When an arsenic-for-hafnium substitution (As_Hf) in monoclinic hafnium oxide (space group P2_1/c, #14) (charge +1, atom: Hf with 7 O at 2.03 to 2.28 Å, 3.8 Å from the defect) is calculated with r2SCAN, the ground-state q_Bader(Hf) is 2.66 e and the defect-induced change in the Bader charge on hafnium is 0.01 e.